First-principles data

crystal, system, method, remark, result
amorphous GaZnO_x (Ga/Zn = 5/1), "O atom (bonded to 4 Ga; 2.90 Å from the defect) at an O vacancy (charge 0; the missing O was bonded to 3 Ga; nearest metals Ga at 1.5 Å, Ga at 1.6 Å, Ga at 2.8 Å, Ga at 3.1 Å and Ga at 3.7 Å)", HSE06 on r2SCAN geometries, such values missed their lab check; a learned potential made the glass, ¹⁷O QCC (C_Q) 2.49 MHz
amorphous GaZnO_x (Ga/Zn = 2/1), "O atom (bonded to 2 Ga and 1 Zn; 2.79 Å from the defect) at an O vacancy holding one H (charge +1; as H on metal; the missing O was bonded to 2 Ga and 1 Zn; nearest metals Ga at 1.7 Å, Zn at 1.8 Å, Ga at 3.0 Å, Zn at 3.3 Å and Ga at 3.5 Å)", LAK on r2SCAN geometries, such values missed their lab check; a learned potential made the glass, ¹⁷O QCC (C_Q) 4.99 MHz
amorphous InGaO_x (In/Ga = 2/1), "O atom (bonded to 4 In; 3.54 Å from the defect) at interstitial H (charge -1; as a hydroxyl; nearest metals In at 2.8 Å, In at 2.8 Å, In at 3.0 Å, In at 3.0 Å and In at 3.2 Å)", HSE06 on r2SCAN geometries, "such values missed their lab check; a learned potential made the glass; metals trap two of the electrons, and in HSE06 such forms are almost never as stable as charge +1; includes a lasting rearrangement of the glass", ¹⁷O QCC (C_Q) 2.01 MHz
amorphous In-Ga-Zn oxide (In:Ga:Zn = 2:1:3), "O atom (bonded to 4 Zn; 3.64 Å from the defect) at interstitial H (charge -1; as a hydroxyl; nearest metals In at 2.5 Å, In at 2.5 Å, Zn at 2.9 Å, In at 2.9 Å and Zn at 3.0 Å)", LAK on r2SCAN geometries, "such values missed their lab check; a learned potential made the glass; metals trap two of the electrons, and in HSE06 such forms are almost never as stable as charge +1; includes a lasting rearrangement of the glass", ¹⁷O QCC (C_Q) 2.60 MHz
amorphous Ga-Zn oxide (Ga:Zn = 1:1), "O atom (bonded to 3 Ga and 1 Zn; to 2 Ga and 1 Zn without the defect; 2.62 Å from the defect) at interstitial H (charge -1; as H on metal; nearest metals Ga at 1.6 Å, Zn at 2.2 Å, Ga at 2.5 Å, Zn at 2.9 Å and Zn at 3.0 Å)", LAK on r2SCAN geometries, such values missed their lab check; a learned potential made the glass; usually not the lowest form at this charge, ¹⁷O QCC (C_Q) 2.56 MHz
amorphous InZnO_x (In/Zn = 1/3), "O atom (bonded to 2 In and 2 Zn; 3.28 Å from the defect) at an O vacancy holding two H (charge 0; as two H on metals; the missing O was bonded to 3 In and 1 Zn; nearest metals In at 1.7 Å, Zn at 2.3 Å, In at 2.4 Å, In at 2.7 Å and In at 3.6 Å)", r²SCAN, such values missed their lab check; a learned potential made the glass, ¹⁷O QCC (C_Q) 2.25 MHz; quadrupolar asymmetry 0.66
amorphous In-Ga-Zn oxide (In:Ga:Zn = 1:4:1), "O atom (of a hydroxyl; neighbours Zn at 1.92 Å (which has 3 O), Zn at 2.06 Å (4 O), Ga at 2.22 Å (6 O); H at 0.968 Å; 0.97 Å from the defect) at an O vacancy holding two H (charge +2; as one H on metal and a hydroxyl; the missing O was bonded to 1 In, 1 Ga and 2 Zn; nearest metals Zn at 1.9 Å, Zn at 2.0 Å, Ga at 2.2 Å, In at 2.4 Å and Ga at 3.5 Å)", HSE06 on r2SCAN geometries, such values missed their lab check; a learned potential made the glass; the structure isn't a minimum in HSE06, ¹⁷O QCC (C_Q) -6.63 MHz; quadrupolar asymmetry 0.63
amorphous InZnO_x (In/Zn = 1/2), "O atom (bonded to 4 Zn at 1.95 to 2.04 Å), defect-free, quenched sample 5", HSE06 on r2SCAN geometries, such values missed their lab check; a learned potential made the glass, ¹⁷O QCC (C_Q) 2.92 MHz
amorphous InGaO_x (In/Ga = 1/5), "O atom (bonded to 1 In and 2 Ga; 3.45 Å from the defect) at an O vacancy (charge +2; the missing O was bonded to 3 Ga; nearest metals Ga at 2.1 Å, Ga at 2.5 Å, Ga at 2.8 Å, Ga at 3.1 Å and Ga at 3.2 Å)", HSE06 on r2SCAN geometries, "such values missed their lab check; a learned potential made the glass; the sign means little, as η is near 1", ¹⁷O QCC (C_Q) 5.55 MHz
amorphous InGaO_x (In/Ga = 1/1), "O atom (of a hydroxyl; neighbours In at 2.18 Å (which has 4 O), In at 2.24 Å (6 O), Ga at 2.24 Å (5 O); H at 0.976 Å; 0.98 Å from the defect) at interstitial H (charge -1; as a hydroxyl; nearest metals In at 2.4 Å, Ga at 2.6 Å, In at 2.8 Å, Ga at 3.1 Å and Ga at 3.3 Å)", HSE06 on r2SCAN geometries, "such values missed their lab check; a learned potential made the glass; metals trap two of the electrons, and in HSE06 such forms are almost never as stable as charge +1", ¹⁷O QCC (C_Q) -5.59 MHz; quadrupolar asymmetry 0.56
amorphous In-Ga-Zn oxide (In:Ga:Zn = 3:1:1), "O atom (bonded to 3 In and 1 Zn at 2.00 to 2.26 Å), defect-free, quenched sample 6", HSE06 on r2SCAN geometries, such values missed their lab check; a learned potential made the glass, ¹⁷O QCC (C_Q) 4.00 MHz
amorphous InZnO_x (In/Zn = 1/1), "O atom (bonded to 1 In and 3 Zn; 3.45 Å from the defect) at an O vacancy (charge +2; the missing O was bonded to 1 In and 2 Zn; nearest metals Zn at 2.0 Å, Zn at 2.1 Å, In at 2.2 Å, Zn at 3.4 Å and Zn at 3.6 Å)", r²SCAN, such values missed their lab check; a learned potential made the glass, ¹⁷O QCC (C_Q) 2.78 MHz; quadrupolar asymmetry 0.49
amorphous InZnO_x (In/Zn = 2/1), "O atom (bonded to 2 In and 2 Zn; 3.55 Å from the defect) at an O vacancy holding two H (charge +2; as one H on metal and a hydroxyl; the missing O was bonded to 3 In and 1 Zn; nearest metals In at 2.1 Å, In at 2.1 Å, In at 2.6 Å, Zn at 2.9 Å and In at 3.2 Å)", HSE06 on r2SCAN geometries, such values missed their lab check; a learned potential made the glass, ¹⁷O QCC (C_Q) 2.69 MHz
amorphous InZnO_x (In/Zn = 5/1), "O atom (bonded to 3 In at 2.08 to 2.14 Å), defect-free, quenched sample 6", HSE06 on r2SCAN geometries, such values missed their lab check; a learned potential made the glass, ¹⁷O QCC (C_Q) 5.95 MHz
"In-Ga-Zn oxide (amorphous, 4:2:3 metal atomic ratio)", "O atom (bonded to 2 In and 1 Zn; 2.87 Å from the defect) at an O vacancy holding one H (charge -1; as H on metal; the missing O was bonded to 2 In and 2 Zn; nearest metals In at 1.7 Å, In at 2.1 Å, Zn at 2.3 Å, Zn at 2.3 Å and In at 3.2 Å)", HSE06 on r2SCAN geometries, "such values missed their lab check; a learned potential made the glass; metals trap two of the electrons, and in HSE06 such forms are almost never as stable as charge +1", ¹⁷O QCC (C_Q) 5.77 MHz
Ga2O3 in the amorphous phase, "O atom (bonded to 3 Ga; 3.00 Å from the defect) at an O vacancy (charge +2; the missing O was bonded to 3 Ga; nearest metals Ga at 2.3 Å, Ga at 2.3 Å, Ga at 2.5 Å, Ga at 3.1 Å and Ga at 3.1 Å)", HSE06 on r2SCAN geometries, such values missed their lab check; a learned potential made the glass, ¹⁷O QCC (C_Q) 5.14 MHz
InGaZnO4 in the amorphous phase, "O atom (bonded to 1 In, 1 Ga and 1 Zn; 2.84 Å from the defect) at an O vacancy with one H 3.5 Å away (charge -1; as H on metal; the missing O was bonded to 3 In and 1 Zn; the metals nearest to the vacant site are Zn at 1.5 Å, Zn at 1.7 Å, Zn at 1.8 Å, Zn at 2.4 Å and Zn at 3.2 Å)", r²SCAN, "such values missed their lab check; a learned potential made the glass; metals trap two of the electrons, and in HSE06 such forms are almost never as stable as charge +1; includes a lasting rearrangement of the glass", ¹⁷O QCC (C_Q) -3.68 MHz; quadrupolar asymmetry 0.70
"In-Ga-Zn oxide (amorphous, 3:2:1 metal atomic ratio)", "O atom (bonded to 2 Ga; 2.87 Å from the defect) at an O vacancy holding one H (charge -1; as H on metal; the missing O was bonded to 2 In, 1 Ga and 1 Zn; nearest metals Ga at 2.1 Å, In at 2.1 Å, Zn at 2.5 Å, In at 2.5 Å and In at 3.6 Å)", HSE06 on r2SCAN geometries, "such values missed their lab check; a learned potential made the glass; metals trap two of the electrons, and in HSE06 such forms are almost never as stable as charge +1; includes a lasting rearrangement of the glass", ¹⁷O QCC (C_Q) 4.85 MHz
amorphous InZnO_x (In/Zn = 1/5), "O atom (bonded to 2 In and 2 Zn; 2.86 Å from the defect) at an O vacancy (charge +2; the missing O was bonded to 4 Zn; nearest metals Zn at 2.2 Å, Zn at 2.2 Å, Zn at 2.3 Å, Zn at 2.6 Å and In at 2.9 Å)", r²SCAN, such values missed their lab check; a learned potential made the glass, ¹⁷O QCC (C_Q) 3.92 MHz; quadrupolar asymmetry 0.64
"In-Ga-Zn oxide (amorphous, 4:1:1 metal atomic ratio)", "O atom (bonded to 2 In and 1 Ga; to 3 In and 1 Ga without the defect; 2.90 Å from the defect) at an O vacancy holding one H (charge +1; as H on metal; the missing O was bonded to 3 In; nearest metals In at 2.1 Å, In at 2.2 Å, In at 2.2 Å, In at 3.0 Å and In at 3.5 Å)", r²SCAN, "such values missed their lab check; a learned potential made the glass; the sign means little, as η is near 1", ¹⁷O QCC (C_Q) 3.26 MHz; quadrupolar asymmetry 0.98
"In-Ga-Zn oxide (amorphous, 5:1:6 metal atomic ratio)", "O atom (bonded to 2 In and 2 Zn; to 2 In and 1 Zn without the defect; 2.79 Å from the defect) at an O vacancy (charge 0; the missing O was bonded to 2 In and 2 Zn; nearest metals In at 1.7 Å, Zn at 1.7 Å, In at 2.4 Å, Zn at 2.7 Å and Zn at 3.1 Å)", r²SCAN, such values missed their lab check; a learned potential made the glass, ¹⁷O QCC (C_Q) 4.31 MHz; quadrupolar asymmetry 0.29
amorphous InGaO_x (In/Ga = 1/2), "O atom (bonded to 3 Ga at 1.83 to 1.99 Å), defect-free, quenched sample 8", r²SCAN, such values missed their lab check; a learned potential made the glass, ¹⁷O QCC (C_Q) 4.77 MHz; quadrupolar asymmetry 0.45
amorphous In-Ga-Zn oxide (In:Ga:Zn = 2:1:2), "O atom (bonded to 2 In, 1 Ga and 1 Zn; 3.42 Å from the defect) at interstitial H (charge -1; as H on metal; nearest metals Zn at 1.6 Å, In at 1.9 Å, Ga at 3.4 Å, Zn at 3.5 Å and Zn at 3.5 Å)", LAK on r2SCAN geometries, "such values missed their lab check; a learned potential made the glass; usually not the lowest form at this charge; the sign means little, as η is near 1", ¹⁷O QCC (C_Q) -1.84 MHz
"In-Ga-Zn oxide (amorphous, 2:1:1 metal atomic ratio)", "O atom (bonded to 3 In and 1 Ga; 3.21 Å from the defect) at an O vacancy holding one H (charge +1; as H on metal; the missing O was bonded to 3 In and 1 Zn; nearest metals In at 2.0 Å, Zn at 2.0 Å, In at 2.3 Å, In at 2.4 Å and Ga at 3.2 Å)", r²SCAN, such values missed their lab check; a learned potential made the glass, ¹⁷O QCC (C_Q) 1.72 MHz; quadrupolar asymmetry 0.88
amorphous In-Ga-Zn oxide (In:Ga:Zn = 1:2:1), "O atom (bonded to 2 Ga and 1 Zn; 2.45 Å from the defect) at interstitial H (charge -1; as a hydroxyl; nearest metals Ga at 2.3 Å, Ga at 2.3 Å, Zn at 2.8 Å, Zn at 3.0 Å and In at 3.0 Å)", r²SCAN, "such values missed their lab check; a learned potential made the glass; metals trap two of the electrons, and in HSE06 such forms are almost never as stable as charge +1; includes a lasting rearrangement of the glass", ¹⁷O QCC (C_Q) 4.48 MHz; quadrupolar asymmetry 0.11
amorphous Ga-Zn oxide (Ga:Zn = 1:5), "O atom (bonded to 2 Ga and 1 Zn; 3.09 Å from the defect) at interstitial H (charge +1; as a hydroxyl; nearest metals Ga at 2.5 Å, Zn at 2.6 Å, Zn at 2.9 Å, Zn at 2.9 Å and Zn at 3.0 Å)", LAK on r2SCAN geometries, such values missed their lab check; a learned potential made the glass, ¹⁷O QCC (C_Q) 4.24 MHz
"In-Ga-Zn oxide (amorphous, 1:1:2 metal atomic ratio)", "O atom (bonded to 2 Ga and 1 Zn; 3.07 Å from the defect) (the lower in coupling of 2 such) at an O vacancy holding one H (charge +1; as H on metal; the missing O was bonded to 2 Ga and 1 Zn; nearest metals Ga at 1.7 Å, Zn at 2.1 Å, Ga at 2.4 Å, Zn at 3.5 Å and Zn at 3.6 Å)", HSE06 on r2SCAN geometries, such values missed their lab check; a learned potential made the glass, ¹⁷O QCC (C_Q) 5.18 MHz
amorphous In-Ga-Zn oxide (In:Ga:Zn = 1:1:4), "O atom (bonded to 1 In, 1 Ga and 2 Zn; 3.21 Å from the defect) at interstitial H (charge -1; as a hydroxyl; nearest metals Zn at 2.5 Å, Zn at 2.5 Å, In at 2.7 Å, Zn at 2.7 Å and Zn at 2.8 Å)", LAK on r2SCAN geometries, "such values missed their lab check; a learned potential made the glass; metals trap two of the electrons, and in HSE06 such forms are almost never as stable as charge +1; includes a lasting rearrangement of the glass; the sign means little, as η is near 1", ¹⁷O QCC (C_Q) -2.13 MHz
"In-Ga-Zn oxide (amorphous, 2:3:1 metal atomic ratio)", "O atom (bonded to 2 In and 1 Ga; 3.63 Å from the defect) at an O vacancy with one H 2.5 Å away (charge -1; as H on metal; the missing O was bonded to 2 In, 1 Ga and 1 Zn; the metals nearest to the vacant site are In at 1.6 Å, Ga at 1.7 Å, Zn at 2.3 Å, In at 2.6 Å and In at 3.5 Å)", HSE06 on r2SCAN geometries, "such values missed their lab check; a learned potential made the glass; metals trap two of the electrons, and in HSE06 such forms are almost never as stable as charge +1", ¹⁷O QCC (C_Q) 5.83 MHz